At the PBEsol level, the (10-10) surface of Ni2AuIn [P6mm] (5.8 Å film) shows a vacuum work function of 4.4 eV.
At the r2SCAN level, a hexagonal SrMgGa₄(112̄0) slab [P6̄m2, hexagonal] (4.4 Å film) shows an average nearest-neighbor distance ⟨dNN⟩ of 2.740 Å, an extent of the slab's atomic coordinates along the surface normal of 2.332 Å and a shortest nearest-neighbor distance of 2.537 Å.
According to HSE12s, a (001) film of ScZrBi (about 8 Å thick (on the ordered crystal's own axes), with Li for the outermost Sc) has a vacuum work function of 3.9 eV.
At the r²SCAN+D3(BJ) level, a rhombohedral Pt₂AgCu₄(112̄0) slab [R3m, rhombohedral] (5.4 Å film) shows a surface energy σ of 2.2 J/m^2.
At the HSE06 level, an orthorhombic GeSiCSn(0 1 0) slab [Pmm2, orthorhombic] (13.2 Å film) shows a calculated band gap of 0.0 eV.
At the vdW-DF level, K2MnI5 [I4mm] shows a directional harmonic mean hole mass ⟨1/mh*⟩⁻¹ of 1.041 m0 and a largest on-site spin moment of 4.016 Bohr magnetons.
At the r2SCAN level, a Re atom occupying an In lattice site (Re_In) in InVO₄-V (1 in 4) shows a cell length a of 4.647 Å, a b of 5.613 Å, a unit-cell parameter c of 4.979 Å, an average distance from the dopant site to its 6 nearest neighbors of 1.981 Å and a per-atom volume change ΔV/V0 of -1.473 %.
According to LDA, the (100) surface of In3Al2As4Sb [Imm2] (8.5 Å film) has a CBM depth below vacuum of 4.2 eV.
According to HSE06, a tetragonal MgNiP(1 0 0) slab [P4/nmm, tetragonal] (5.6 Å film) (remark: doubtful: it includes the strain energy of another functional's geometry) has a surface energy σ of 1.2 J/m^2.
According to PBEsol, a tetragonal MoNi₂Al(1 1 0) slab [P4/mmm, tetragonal] (5.7 Å film) has a vacuum work function of 4.6 eV.
According to HSE06, neutral Y on the Sc site (Y_Sc) in tetragonal Y₂Sc₂Ge₂N [I4/mmm, tetragonal] (35-atom cell, from the pure elements) (remark: doubtful: it includes the strain energy of another functional's geometry) has a formation energy of 0.9 eV.
At the LDA level, trigonal BaSc₂S₃ [P3̄m1, trigonal] shows a D(E) averaged from about 0.2 eV below to about 0.2 eV above EF of 0.476 states/eV per atom.
At the PBEsol level, a Sn atom occupying an As lattice site (Sn_As) in tetragonal Cu₃AsS₄ (1 in 4) shows a substitutional energy of -1.0 eV.
According to PBEsol, a neutral vacant Fe site (Va_Fe) (next to 8 Fe) in orthorhombic Fe₁₁Co₂Pt₂Ni [Pmm2, orthorhombic] (32-atom cell) has a D(E) averaged from about 0.4 eV below to about 0.4 eV above EF of 0.932 states/eV per atom, a degree of spin polarisation around EF of -56.45 %, a total spin moment ms of the cell of 67.32 Bohr magnetons and a largest on-site spin moment of 2.860 Bohr magnetons.
At the r²SCAN+SOC level, Ca3Mg2Ag [C2/m] shows a D(E) averaged from about 0.4 eV below to about 0.4 eV above EF of 0.736 states/eV per atom.
At the rVV10 level, HfPt3Se5Te3 [P3m1] shows a D(E) averaged from about 0.4 eV below to about 0.4 eV above EF of 0.344 states/eV per atom.